crystal	space group	theory	remark	net spin moment [Bohr magnetons per atom]
Sr3Ge2B6O16	P-1	DFT-r2SCAN	-	0.00
LiNb2Se4	P-3m1	r2SCAN+rVV10	-	0.00
V₇Ba₈O₂₂	R3̄m	DFT-r2SCAN	-	0.03
barium cadmium tantalate (Ba₃CdTa₂O₉)	P3̄m1	r2SCANh	-	0.00
FeSc₂Pa	Cmcm	DFT-r2SCAN	-	0.00
CuHg2AlSe4	I-4	r2SCANh	-	0.00
ordered Mg₀.₅Zn₄.₅Al	I4₁/amd	DFT-r2SCAN	-	0.00
ULu₂O₆	P321	DFT-r2SCAN	-	0.00
SnZnAg₂Te₃S	Cm	HSE06+D3	-	0.00
antiperovskite PbCa₃O	Pm3̄m	DFT-r2SCAN	-	0.00
Zn₃SeS₂	P3m1	DFT-HSE06	-	0.00
Be₃CdTe₄	P4̄3m	DFT-r2SCAN	-	0.00
Mo₂Ta₂C₃	R3̄m	DFT-r2SCAN	-	0.00
NiGa2O4	Imma	DFT-r2SCAN	-	0.00
Mn₂BaGe₂	I4/mmm	DFT-r2SCAN	-	0.00
SnIn₂Na₃	P2₁/m	DFT-r2SCAN	-	0.00
La6TbTe8	Fm-3m	DFT-r2SCAN	4f moments left out	0.00
GaMg₂SbN₄	Pmn2₁	DFT-r2SCAN	-	0.00
Al₂Ti₅CN₂	R3̄m	rev-vdW-DF2	-	0.00
USrBa₂O₆	R3̄	DFT-r2SCAN	-	0.00
Sb3Te	Cmcm	rev-vdW-DF2	-	0.00
TmOF	P2₁/c	DFT-r2SCAN	4f moments left out	0.00
NiLaBN	P4/nmm	DFT-r2SCAN	-	0.00
Cd₂PdCa	Pnma	DFT-r2SCAN	-	0.00